DFT results

At the DFT (r2SCAN) level, Pb3Zn2S3Se2 [Cm] shows an average nearest-neighbor distance at the 4-coordinate Pb site of 2.967 angstrom.
According to revTPSS, TiMoTe4 [P-3m1] (remark: doubtful: it includes the strain energy of another functional's geometry) has an E_f of -0.5 eV per atom.
At the DFT (PBEsol) level, zirconium monocarbide [Fm-3m] (cell parameters taken from TaC) shows a νH of 0.264, a polycrystalline longitudinal sound velocity of 9.609 km s⁻¹, an aggregate shear-wave velocity VS of 5.444 km s⁻¹ and a Debye temperature from elastic constants of 811.2 K. When unstrained ZrC (NaCl type, Fm-3m) is measured, the Debye temperature is 617 K (298 K, diffraction, X-ray Debye-Waller factors). When unstrained ZrC (cubic, Fm-3m) is measured, the Poisson's ratio is 0.196 (293 K, polycrystal average from single-crystal data).
According to DFT (PBEsol), fcc hafnium has a bulk modulus of 110 GPa. Experimentally, Hf (hexagonal, P63/mmc) has a bulk modulus of 110 GPa.
At the DFT (r2SCAN) level, CsRbPdIBr5 [Imm2] shows a computed Eg^dir of 0.537 eV.
At the DFT (r2SCAN) level, phenacite-type germanium(IV) nitride (initial space group P63/m) (remark: doubtful: it includes the strain energy of another functional's geometry) shows an E_f of -0.2 eV per atom. In the lab, Ge3N4 (phase not stated) shows a formation enthalpy of -68.2 kJ/mol (298 K).
At the DFT (PBE) level, TiVSi4 [F222] ((100)-plane biaxial strain: +2%) shows a V/N of 14 Å^3/atom.
At the PBE+U level, Ba4Mn3F14 [P-62m] shows a cell length a of 7.198 angstrom and a c-axis lattice parameter of 7.720 angstrom.